Calculated properties

r2SCAN+rVV10 run on a shorted capacitor of wurtzite Al0.67Sc0.33N (0001) between Pt(111) electrodes, 8 cation planes thick, ordered alloy with zigzag chains of the rarer cation, fcc Pt strained to fit the film, abrupt single-domain model, with Ru in place of the metal of the electrode's first plane at its top interface, polarized away from the top interface, planes counted from the interface that the polarization points away from (remark: not checked against measurements; an electrode reconstructed) finished: Fermi-level density of states of cation layer 1 = 0.028 per eV per cation, Fermi-level density of states of cation layer 2 = 0.0026 per eV per cation, Fermi-level density of states of cation layer 3 = 0.00027 per eV per cation, Fermi-level density of states of cation layer 4 = 4.3e-05 per eV per cation, Fermi-level density of states of cation layer 5 = 0.00021 per eV per cation, Fermi-level density of states of cation layer 6 = 0.00046 per eV per cation